Task: estimate the r²SCAN+rVV10 result for a full inhibitor layer of 1-octanethiol (bound by OctSH + OH* → C8H17S* + H2O) on a-HfO2 with an OH site density of 6.7 sites/nm² (1.19 nm² periodic slab, molecular surface concentration 4.2 nm⁻²) (remark: one patch of a glass that a learned potential made; the full layer is unfavourable at 200 °C and 100 Pa).
Answer: diameter of the widest opening once the most weakly held molecule is removed 0.5 Å, fraction of the surface covered by the molecules' van der Waals spheres 1, diameter of the widest opening 0.0 Å and mean height of the molecules' top atoms above the surface 8.6 Å

Q: What does r²SCAN+rVV10 give for the reaction O-[C3H9Si]* + Cu(dmap)2 → O-Cu(dmap)* + [C3H9Si]dmap (Cu(dmap)2 = bis(1-dimethylamino-2-propoxo)copper) at a full inhibitor layer of (dimethylamino)trimethylsilane (bound by SiMe3(NMe2) + H* → SiC3H9* + C2H7N; 0.7 per nm²) on methylated a-SiO2 (SiOCH model) with 2.8 Si-CH3 and 1.4 OH per nm² (slab cell with a surface area of 1.45 nm²) (remark: one patch of a glass that a learned potential made; the slab may have a lower form)?
A: The Bader charge of the reacting Si atom at the transition state is 3.03 e and the Bader charge of the reacting Cu atom at the transition state is 1.08 e.